## a-SiO2-Al2O3-B2O3-ZrO2 (9.4 mol% Al2O3, 8.2 mol% B2O3 and 8.2 mol% ZrO2, balance SiO2)
r2SCAN+rVV10 results
remark: a learned potential made the glass
harmonic heat capacity (500 K): 0.935 J/(g K)
harmonic heat capacity (600 K): 0.996 J/(g K)

## amorphous Co56Hf18P14Fe12 alloy
DFT-r2SCAN results
remark: a learned potential made the glass
harmonic heat capacity (500 K): 0.317 J/(g K)
harmonic heat capacity (600 K): 0.320 J/(g K)

## a-Si0.66Zr0.19La0.15O1.5N0.29
r2SCAN+rVV10 results
remark: a learned potential made the glass
harmonic heat capacity (500 K): 0.675 J/(g K)
harmonic heat capacity (600 K): 0.712 J/(g K)

## a-In2O3-GeO2-SnO2 (37.1 mol% GeO2 and 20 mol% SnO2, balance In2O3)
r2SCAN+rVV10 results
remark: a learned potential made the glass
harmonic heat capacity (500 K): 0.457 J/(g K)
harmonic heat capacity (600 K): 0.472 J/(g K)

## a-Hf0.52Sc0.48O1.09N0.45
r2SCAN+rVV10 results
remark: a learned potential made the glass
harmonic heat capacity (100 K): 0.138 J/(g K)
harmonic heat capacity (150 K): 0.212 J/(g K)
harmonic heat capacity (200 K): 0.271 J/(g K)
harmonic heat capacity (250 K): 0.315 J/(g K)
harmonic heat capacity (300 K): 0.347 J/(g K)
harmonic heat capacity (400 K): 0.387 J/(g K)

## amorphous Si72Al28 oxide
r2SCAN+rVV10 results
remark: a learned potential made the glass
harmonic heat capacity (100 K): 0.264 J/(g K)
harmonic heat capacity (150 K): 0.419 J/(g K)
harmonic heat capacity (200 K): 0.549 J/(g K)
harmonic heat capacity (250 K): 0.658 J/(g K)
harmonic heat capacity (300 K): 0.750 J/(g K)
harmonic heat capacity (400 K): 0.888 J/(g K)

## amorphous Si70Na30 oxide
r2SCAN+rVV10 results
remark: a learned potential made the glass
harmonic heat capacity (500 K): 1.00 J/(g K)
harmonic heat capacity (600 K): 1.06 J/(g K)

## amorphous Si37Al35La28 oxide
r2SCAN+rVV10 results
remark: a learned potential made the glass
harmonic heat capacity (500 K): 0.653 J/(g K)
harmonic heat capacity (600 K): 0.686 J/(g K)

## a-GeO2-Ga2O3-SnO2-WO3 (28.6 mol% SnO2, 22.9 mol% WO3 and 14.3 mol% Ga2O3, balance GeO2)
r2SCAN+rVV10 results
remark: a learned potential made the glass
harmonic heat capacity (100 K): 0.174 J/(g K)
harmonic heat capacity (150 K): 0.254 J/(g K)
harmonic heat capacity (200 K): 0.315 J/(g K)
harmonic heat capacity (250 K): 0.363 J/(g K)
harmonic heat capacity (300 K): 0.400 J/(g K)
harmonic heat capacity (400 K): 0.450 J/(g K)

## amorphous As11Se61Te28
r2SCAN+rVV10 results
remark: a learned potential made the glass
harmonic heat capacity (500 K): 0.267 J/(g K)
harmonic heat capacity (600 K): 0.268 J/(g K)

## amorphous Si56B25Al10Li9 oxide
r2SCAN+rVV10 results
remark: a learned potential made the glass
harmonic heat capacity (500 K): 1.06 J/(g K)
harmonic heat capacity (600 K): 1.13 J/(g K)

## a-Si0.95Al0.05O1.14N0.56
r2SCAN+rVV10 results
remark: a learned potential made the glass
harmonic heat capacity (100 K): 0.218 J/(g K)
harmonic heat capacity (150 K): 0.371 J/(g K)
harmonic heat capacity (200 K): 0.505 J/(g K)
harmonic heat capacity (250 K): 0.620 J/(g K)
harmonic heat capacity (300 K): 0.718 J/(g K)
harmonic heat capacity (400 K): 0.867 J/(g K)

## amorphous Y59Si41 oxide
r2SCAN+rVV10 results
remark: a learned potential made the glass
harmonic heat capacity (100 K): 0.213 J/(g K)
harmonic heat capacity (150 K): 0.323 J/(g K)
harmonic heat capacity (200 K): 0.407 J/(g K)
harmonic heat capacity (250 K): 0.471 J/(g K)
harmonic heat capacity (300 K): 0.521 J/(g K)
harmonic heat capacity (400 K): 0.589 J/(g K)

## a-Ta2O5-Bi2O3-TiO2 (31.5 mol% Bi2O3 and 14.8 mol% TiO2, balance Ta2O5)
r2SCAN+rVV10 results
remark: a learned potential made the glass
harmonic heat capacity (500 K): 0.326 J/(g K)
harmonic heat capacity (600 K): 0.337 J/(g K)

## a-La2O3-BaO-HfO2 (29 mol% BaO and 9.7 mol% HfO2, balance La2O3)
r2SCAN+rVV10 results
remark: a learned potential made the glass
harmonic heat capacity (500 K): 0.351 J/(g K)
harmonic heat capacity (600 K): 0.357 J/(g K)

## a-Si0.81Ca0.19O1.45N0.24
r2SCAN+rVV10 results
remark: a learned potential made the glass
harmonic heat capacity (500 K): 0.940 J/(g K)
harmonic heat capacity (600 K): 0.999 J/(g K)